Computed values

orthorhombic CuMg2 in Fddd, averaged over orientations, grain-boundary-free, specularity parameter 0, axes a < b < c
functional: PBEsol + a Boltzmann size-effect model
remark: not checked against measurements; its bulk resistivity comes from a calculation that missed its lab check
thin-film resistivity at 295 K (5 nm thick): 17.7 μΩ cm
thin-film resistivity at 295 K (10 nm thick): 12.3 μΩ cm
thin-film resistivity at 295 K (20 nm thick): 9.16 μΩ cm
thin-film resistivity at 295 K (50 nm thick): 7.14 μΩ cm

antifluorite PRh2, Fuchs–Sondheimer p = 0, no grain-boundary scattering, averaged over orientations
functional: r²SCAN + spin-orbit coupling + a Boltzmann size-effect model
remark: not checked against measurements; its bulk resistivity comes from a calculation that missed its lab check
thin-film resistivity at 295 K (5 nm thick): 12.1 μΩ cm
thin-film resistivity at 295 K (10 nm thick): 8.33 μΩ cm
thin-film resistivity at 295 K (20 nm thick): 6.21 μΩ cm
thin-film resistivity at 295 K (50 nm thick): 4.82 μΩ cm

Ga in Cmcm, (010) top surface, current along [100], single crystal with fully diffuse surfaces
functional: r²SCAN + a Boltzmann size-effect model
remark: the lattice has imaginary phonons at 295 K in one or more functionals
thin-film resistivity at 295 K (5 nm thick): 17.7 μΩ cm
thin-film resistivity at 295 K (10 nm thick): 15.0 μΩ cm
thin-film resistivity at 295 K (20 nm thick): 13.6 μΩ cm

A15 AlMo3, single-crystalline, (110) top surface, I ∥ [001], specularity parameter p = 0 at all surfaces
functional: r²SCAN + a Boltzmann size-effect model
remark: not checked against measurements; its bulk resistivity comes from a calculation that missed its lab check
thin-film resistivity at 295 K (5 nm thick): 37.2 μΩ cm
thin-film resistivity at 295 K (10 nm thick): 29.4 μΩ cm
thin-film resistivity at 295 K (20 nm thick): 25.2 μΩ cm

orthorhombic RhSi, single-crystalline, (110) top surface, I ∥ [1-10], specularity parameter p = 0 at all surfaces
functional: r²SCAN + a Boltzmann size-effect model
remark: not checked against measurements; its bulk resistivity comes from a calculation that missed its lab check
thin-film resistivity at 295 K (5 nm thick): 328 μΩ cm
thin-film resistivity at 295 K (10 nm thick): 261 μΩ cm
thin-film resistivity at 295 K (20 nm thick): 226 μΩ cm

hexagonal Au2GaMg in P63/mmc, single-crystalline, (10-11) top surface, I ∥ [-12-10], specularity parameter p = 0 at all surfaces
functional: r²SCAN + a Boltzmann size-effect model
remark: not checked against measurements; its bulk resistivity comes from a calculation that missed its lab check
thin-film resistivity at 295 K (5 nm thick): 19.6 μΩ cm
thin-film resistivity at 295 K (10 nm thick): 13.2 μΩ cm
thin-film resistivity at 295 K (20 nm thick): 9.77 μΩ cm

orthorhombic Ca2MgPd2 in Immm, (001) single crystal, in-plane transport perpendicular to [100], fully diffuse surface scattering (p = 0)
functional: r²SCAN + a Boltzmann size-effect model
remark: not checked against measurements; its bulk resistivity comes from a calculation that missed its lab check
thin-film resistivity at 295 K (5 nm thick): 14.9 μΩ cm
thin-film resistivity at 295 K (10 nm thick): 11.3 μΩ cm
thin-film resistivity at 295 K (20 nm thick): 9.33 μΩ cm

orthorhombic BNi in Cmcm, Fuchs–Sondheimer p = 0, no grain-boundary scattering, averaged over orientations
functional: r²SCAN + a Boltzmann size-effect model
remark: not checked against measurements; its bulk resistivity comes from a calculation that missed its lab check
thin-film resistivity at 295 K (5 nm thick): 20.6 μΩ cm
thin-film resistivity at 295 K (10 nm thick): 15.3 μΩ cm
thin-film resistivity at 295 K (20 nm thick): 12.4 μΩ cm
thin-film resistivity at 295 K (50 nm thick): 10.7 μΩ cm

AuCu3-type In3Y, (001) single crystal, in-plane transport perpendicular to [100], fully diffuse surface scattering (p = 0)
functional: r²SCAN + a Boltzmann size-effect model
remark: not checked against measurements; its bulk resistivity comes from a calculation that missed its lab check
thin-film resistivity at 295 K (5 nm thick): 24.0 μΩ cm
thin-film resistivity at 295 K (10 nm thick): 19.0 μΩ cm
thin-film resistivity at 295 K (20 nm thick): 16.1 μΩ cm

C15 Al2Ca in Fd-3m, single-crystalline, (001) top surface, I ∥ [110], specularity parameter p = 0 at all surfaces
functional: r²SCAN + a Boltzmann size-effect model
remark: not checked against measurements; its bulk resistivity comes from a calculation that missed its lab check
thin-film resistivity at 295 K (5 nm thick): 20.2 μΩ cm
thin-film resistivity at 295 K (10 nm thick): 15.6 μΩ cm
thin-film resistivity at 295 K (20 nm thick): 12.8 μΩ cm

hexagonal CW in P-6m2, single-crystalline, (0001) top surface, I ∥ [11-20], specularity parameter p = 0 at all surfaces
functional: r²SCAN + a Boltzmann size-effect model
remark: not checked against measurements; its bulk resistivity comes from a calculation that missed its lab check
thin-film resistivity at 295 K (5 nm thick): 25.6 μΩ cm
thin-film resistivity at 295 K (10 nm thick): 20.1 μΩ cm
thin-film resistivity at 295 K (20 nm thick): 16.7 μΩ cm

CsCl-type AgLi, single-crystalline, (111) top surface, I ∥ [10-1], specularity parameter p = 0 at all surfaces
functional: r²SCAN + a Boltzmann size-effect model
remark: not checked against measurements; its bulk resistivity comes from a calculation that missed its lab check
thin-film resistivity at 295 K (5 nm thick): 20.9 μΩ cm
thin-film resistivity at 295 K (10 nm thick): 14.2 μΩ cm
thin-film resistivity at 295 K (20 nm thick): 10.7 μΩ cm

delta′-Al3Li, single-crystalline, (001) top surface, I ∥ [100], specularity parameter p = 0 at all surfaces
functional: r²SCAN + a Boltzmann size-effect model
remark: not checked against measurements; its bulk resistivity comes from a calculation that missed its lab check
thin-film resistivity at 295 K (5 nm thick): 11.1 μΩ cm
thin-film resistivity at 295 K (10 nm thick): 8.14 μΩ cm
thin-film resistivity at 295 K (20 nm thick): 6.42 μΩ cm

ScCu2 in I4/mmm, (110) top surface, current in that plane and perpendicular to [1-10], single crystal with fully diffuse surfaces
functional: r²SCAN + a Boltzmann size-effect model
remark: not checked against measurements; its bulk resistivity comes from a calculation that missed its lab check
thin-film resistivity at 295 K (5 nm thick): 32.0 μΩ cm
thin-film resistivity at 295 K (10 nm thick): 23.5 μΩ cm
thin-film resistivity at 295 K (20 nm thick): 18.9 μΩ cm

L21 AlNi2Sc, (001) single crystal, in-plane transport perpendicular to [110], fully diffuse surface scattering (p = 0)
functional: r²SCAN + a Boltzmann size-effect model
remark: not checked against measurements; its bulk resistivity comes from a calculation that missed its lab check
thin-film resistivity at 295 K (5 nm thick): 17.4 μΩ cm
thin-film resistivity at 295 K (10 nm thick): 15.5 μΩ cm
thin-film resistivity at 295 K (20 nm thick): 14.5 μΩ cm

ScCo2Si2 in I4/mmm, (111) top surface, current along [1-10], single crystal with fully diffuse surfaces
functional: r²SCAN + a Boltzmann size-effect model
remark: not checked against measurements; its bulk resistivity comes from a calculation that missed its lab check
thin-film resistivity at 295 K (5 nm thick): 33.8 μΩ cm
thin-film resistivity at 295 K (10 nm thick): 26.2 μΩ cm
thin-film resistivity at 295 K (20 nm thick): 22.3 μΩ cm

B2 AlRh in Pm-3m, (110) single crystal, in-plane transport perpendicular to [001], fully diffuse surface scattering (p = 0)
functional: r²SCAN + a Boltzmann size-effect model
remark: not checked against measurements; its bulk resistivity comes from a calculation that missed its lab check
thin-film resistivity at 295 K (5 nm thick): 12.8 μΩ cm
thin-film resistivity at 295 K (10 nm thick): 9.36 μΩ cm
thin-film resistivity at 295 K (20 nm thick): 7.19 μΩ cm

YNi2Ge2 in I4/mmm, (111) top surface, current along [1-10], single crystal with fully diffuse surfaces
functional: r²SCAN + a Boltzmann size-effect model
remark: not checked against measurements; its bulk resistivity comes from a calculation that missed its lab check
thin-film resistivity at 295 K (5 nm thick): 41.1 μΩ cm
thin-film resistivity at 295 K (10 nm thick): 35.1 μΩ cm
thin-film resistivity at 295 K (20 nm thick): 31.9 μΩ cm

cubic CuPt7 in Fm-3m, single-crystalline, (001) top surface, I ∥ [110], specularity parameter p = 0 at all surfaces
functional: r²SCAN + a Boltzmann size-effect model
remark: not checked against measurements; its bulk resistivity comes from a calculation that missed its lab check
thin-film resistivity at 295 K (5 nm thick): 15.2 μΩ cm
thin-film resistivity at 295 K (10 nm thick): 12.7 μΩ cm
thin-film resistivity at 295 K (20 nm thick): 11.2 μΩ cm

tetragonal WSi2 in I4/mmm, (100) top surface, current in that plane and perpendicular to [010], single crystal with fully diffuse surfaces
functional: r²SCAN + a Boltzmann size-effect model
remark: not checked against measurements; its bulk resistivity comes from a calculation that missed its lab check
thin-film resistivity at 295 K (5 nm thick): 18.9 μΩ cm
thin-film resistivity at 295 K (10 nm thick): 14.7 μΩ cm
thin-film resistivity at 295 K (20 nm thick): 12.2 μΩ cm

B2 RuSc, Fuchs–Sondheimer p = 0, no grain-boundary scattering, averaged over orientations
functional: r²SCAN + spin-orbit coupling + a Boltzmann size-effect model
remark: not checked against measurements; its bulk resistivity comes from a calculation that missed its lab check
thin-film resistivity at 295 K (5 nm thick): 14.3 μΩ cm
thin-film resistivity at 295 K (10 nm thick): 10.7 μΩ cm
thin-film resistivity at 295 K (20 nm thick): 8.84 μΩ cm
thin-film resistivity at 295 K (50 nm thick): 7.73 μΩ cm

MnP-type PdSi, single-crystalline, (100) top surface, I ∥ [010], specularity parameter p = 0 at all surfaces
functional: r²SCAN + a Boltzmann size-effect model
remark: not checked against measurements; its bulk resistivity comes from a calculation that missed its lab check
thin-film resistivity at 295 K (5 nm thick): 34.4 μΩ cm
thin-film resistivity at 295 K (10 nm thick): 25.7 μΩ cm
thin-film resistivity at 295 K (20 nm thick): 21.1 μΩ cm

L12 Ag3Mg, single-crystalline, (111) top surface, I ∥ [10-1], specularity parameter p = 0 at all surfaces
functional: r²SCAN + a Boltzmann size-effect model
remark: not checked against measurements; its bulk resistivity comes from a calculation that missed its lab check
thin-film resistivity at 295 K (5 nm thick): 10.5 μΩ cm
thin-film resistivity at 295 K (10 nm thick): 6.94 μΩ cm
thin-film resistivity at 295 K (20 nm thick): 5.01 μΩ cm

tetragonal CaP2Pd2 in I4/mmm, Fuchs–Sondheimer p = 0, no grain-boundary scattering, averaged over orientations
functional: RPBE + a Boltzmann size-effect model
remark: not checked against measurements; its bulk resistivity comes from a calculation that missed its lab check
thin-film resistivity at 295 K (5 nm thick): 41.8 μΩ cm
thin-film resistivity at 295 K (10 nm thick): 34.0 μΩ cm
thin-film resistivity at 295 K (20 nm thick): 30.0 μΩ cm
thin-film resistivity at 295 K (50 nm thick): 27.7 μΩ cm

rock-salt CTi, single-crystalline, (001) top surface, I ∥ [110], specularity parameter p = 0 at all surfaces
functional: r²SCAN + a Boltzmann size-effect model
remark: not checked against measurements; its bulk resistivity comes from a calculation that missed its lab check
thin-film resistivity at 295 K (5 nm thick): 26.2 μΩ cm
thin-film resistivity at 295 K (10 nm thick): 19.9 μΩ cm
thin-film resistivity at 295 K (20 nm thick): 16.0 μΩ cm

orthorhombic AgCa in Cmcm, (010) single crystal, in-plane transport perpendicular to [100], fully diffuse surface scattering (p = 0)
functional: r²SCAN + a Boltzmann size-effect model
remark: not checked against measurements; its bulk resistivity comes from a calculation that missed its lab check
thin-film resistivity at 295 K (5 nm thick): 15.9 μΩ cm
thin-film resistivity at 295 K (10 nm thick): 12.1 μΩ cm
thin-film resistivity at 295 K (20 nm thick): 9.94 μΩ cm

fluorite-type PtGa2 in Fm-3m, (001) top surface, current along [110], single crystal with fully diffuse surfaces
functional: r²SCAN + a Boltzmann size-effect model
remark: not checked against measurements; its bulk resistivity comes from a calculation that missed its lab check
thin-film resistivity at 295 K (5 nm thick): 20.3 μΩ cm
thin-film resistivity at 295 K (10 nm thick): 15.6 μΩ cm
thin-film resistivity at 295 K (20 nm thick): 13.0 μΩ cm

alpha-Ca, Fuchs–Sondheimer p = 0, no grain-boundary scattering, averaged over orientations
functional: RPBE + a Boltzmann size-effect model
thin-film resistivity at 295 K (5 nm thick): 17.7 μΩ cm
thin-film resistivity at 295 K (10 nm thick): 12.5 μΩ cm
thin-film resistivity at 295 K (20 nm thick): 9.58 μΩ cm
thin-film resistivity at 295 K (50 nm thick): 7.71 μΩ cm

trigonal In3Ni2 in P-3m1, single-crystalline, (11-20) top surface, I ∥ [0001], specularity parameter p = 0 at all surfaces
functional: r²SCAN + a Boltzmann size-effect model
remark: not checked against measurements; its bulk resistivity comes from a calculation that missed its lab check
thin-film resistivity at 295 K (5 nm thick): 20.4 μΩ cm
thin-film resistivity at 295 K (10 nm thick): 15.8 μΩ cm
thin-film resistivity at 295 K (20 nm thick): 12.9 μΩ cm

B1 LuS, single-crystalline, (111) top surface, I ∥ [10-1], specularity parameter p = 0 at all surfaces
functional: r²SCAN + a Boltzmann size-effect model
remark: not checked against measurements; its bulk resistivity comes from a calculation that missed its lab check; the phonons aren't converged
thin-film resistivity at 295 K (5 nm thick): 36.9 μΩ cm
thin-film resistivity at 295 K (10 nm thick): 31.1 μΩ cm
thin-film resistivity at 295 K (20 nm thick): 28.5 μΩ cm

C14 Ru2Sc, (10-10) single crystal, in-plane transport perpendicular to [-12-10], fully diffuse surface scattering (p = 0)
functional: r²SCAN + a Boltzmann size-effect model
remark: not checked against measurements; its bulk resistivity comes from a calculation that missed its lab check
thin-film resistivity at 295 K (5 nm thick): 49.4 μΩ cm
thin-film resistivity at 295 K (10 nm thick): 47.1 μΩ cm
thin-film resistivity at 295 K (20 nm thick): 45.9 μΩ cm

cubic Cu3Pt in Pm-3m, (111) single crystal, in-plane transport perpendicular to [10-1], fully diffuse surface scattering (p = 0)
functional: r²SCAN + a Boltzmann size-effect model
remark: not checked against measurements; its bulk resistivity comes from a calculation that missed its lab check
thin-film resistivity at 295 K (5 nm thick): 12.3 μΩ cm
thin-film resistivity at 295 K (10 nm thick): 7.98 μΩ cm
thin-film resistivity at 295 K (20 nm thick): 5.62 μΩ cm